- an isolated pair of neutral Si and Ge atoms, lowest electronic state found, relative to the separate atoms: scalar-relativistic PBE0 (remark: not checked against measurements) interatomic potential energy U(r) at r = 0.2 Å 8525.4 eV, interatomic potential energy U(r) at r = 0.25 Å 5336.6 eV, interatomic potential energy U(r) at r = 0.3 Å 3480.5 eV, interatomic potential energy U(r) at r = 0.35 Å 2345.5 eV, interatomic potential energy U(r) at r = 0.4 Å 1640.2 eV, interatomic potential energy U(r) at r = 0.45 Å 1188.7 eV
- gas-phase dissociation HfCl3(OSiMe3) → HfCl2(OSiMe3) + Cl: B2GP-PLYP-D3(BJ)//ωB97X-D3(BJ) (remark: not checked against measurements) BDE at 0 K 5.35 eV
- K adatom on freestanding h-BN (monolayer) with a four-atom pore, made by removing one N and its three neighbours, with all 6 rim atoms replaced by O: rev-vdW-DF2 on r2SCAN+rVV10 geometries (remark: the same calculation in r2SCAN+rVV10 missed its lab check) binding energy at the most stable site, relative to the free atom (positive = bound) 1.03 eV, saddle-point energy for passing through, measured from the free-atom limit -0.84 eV, most favourable site energy, adatom on the perfect sheet taken as zero -0.81 eV, energy of the penetration transition state referenced to the adatom on the pristine sheet -0.63 eV
- bare Ru(0001), tetrakis(dimethylamido)titanium adsorbed on a full inhibitor layer of (dimethylamino)trimethylsilane (bound by SiMe3(NMe2) → SiC5H14N* + ½ H2; 1.9 per nm²), 1.57 nm² cell: r2SCAN+rVV10 (remark: not checked against measurements) ΔE_ads for the molecularly adsorbed state (negative = stable) -0.69 eV
- bare Cu(111) slab, hexamethyldisilazane adsorbed, 0.88 nm² cell: transition-state theory on optB88-vdW//r2SCAN+rVV10 (remark: not checked against measurements; crowded by its periodic images) Arrhenius activation energy for molecular desorption (250 °C) 0.81 eV, log10 k_des (k_des in s⁻¹) for desorption of the intact molecule at 150 °C 6.6, log10 k_des (k_des in s⁻¹) for desorption of the intact molecule at 250 °C 8.5, log10 k_des (k_des in s⁻¹) for desorption of the intact molecule at 350 °C 9.7, log10 k_des (k_des in s⁻¹) for desorption of the intact molecule at 450 °C 10.6
- clean (-111) surface of monoclinic HfO2, ordered monolayer of the phosphonic acid C4H11O3P (R-PO(OH)2 → RPO3H* + H*, R = butyl, H* on a surface anion), 4.58 molecules per nm², 2 per cell: rev-vdW-DF2 (remark: this kind of calculation missed its lab check; such tilts were far too large; a proton has passed between the heads, so the equation gives their average form) tail tilt ⟨θ⟩ from the surface normal 17.5 degrees
- clean Si(001)-2×1, reaction AsH2C(CH3)3(g) → AsHC(CH3)3* + H* (dissociative adsorption) at the two atoms of one dimer (bare Ge and bare Ge), 2.36 nm² cell: RPBE//r2SCAN+rVV10 (remark: not checked against measurements) adsorption energy before reaction (negative if bound) -0.44 eV, reaction energy from separated reactants to product -0.75 eV
- one Ni atom on free-standing monolayer h-BN with a 21.8° tilt boundary of pentagons and heptagons, with B-B bonds, where it lands from above: r2SCAN+rVV10 (remark: this method missed its lab check) out-of-plane position relative to the sheet centre plane 1.94 angstrom